First-principles data

According to LDA (CP2K, on a learned potential's structure), the Mo Σ13(320) GB (configuration 2) has a specific resistance of 0.6312 fΩ m².

At the HSE06 + SOC (our DFT code) level, In substituting for Si in plane 3 (site 2, 4 Si neighbors) at the a-Ti<sub>0.50</sub>Si<sub>0.50</sub>/Si interface, sample 1 shows an impurity segregation energy from the bulk of -0.604 eV and an electron barrier height shift of 0.417 eV.

At the PET-MAD (a learned potential) level, a Σ9(221) GB in copper with interstitial O at site 1 in a 2-fold supercell shows an energy of segregation per defect of -0.929 eV and a GB expansion e<sub>GB</sub> of 0.387 Å.

At the PET-MAD (a learned potential) level, a Ru (20-21) grain boundary with C at interstitial sites 1, 2 and 3 shows an energy of segregation per defect of 0.126 eV, a grain boundary formation energy of 1.08 J m-2 and a GB expansion e<sub>GB</sub> of 1.07 Å.